Computed values

1. Cd4SSe2Te in I-42m: r²SCAN hole effective mass (harmonic mean over directions) 0.266 m0
2. SrBa7O8 in P-6m2: LAK hole effective mass (harmonic mean over directions) 0.981 m0
3. HgMg6O7 in R-3m: TASK hole effective mass (harmonic mean over directions) 1.667 m0
4. TlCaO6I in P312: r²SCAN (remark: doubtful) hole effective mass (harmonic mean over directions) 4.458 m0
5. Zn5S3Te2 in R3m: GAM hole effective mass (harmonic mean over directions) 0.270 m0
6. SnCsH2Br in Cm: r²SCAN hole effective mass (harmonic mean over directions) 0.840 m0
7. Rb4Sr4AsPBi2 in I4mm: HSEsol (remark: doubtful) hole effective mass (harmonic mean over directions) 0.823 m0
8. Cd2Cs4SeS3 in Cm: r²SCAN+D3(BJ)-ATM (remark: doubtful) hole effective mass (harmonic mean over directions) 1.881 m0